Computed values

formula & symmetry & method & phonon-limited resistivity at 77 K by Ziman's formula in r2SCAN, with any correction for spin-orbit coupling [μΩ cm] \\
\hline
HfZrGe₄ & Amm2, No. 38 & the Boltzmann equation for a metal (r2SCAN, scaled by Ziman's formula, with PBEsol's spin-orbit correction) & 4.25 \\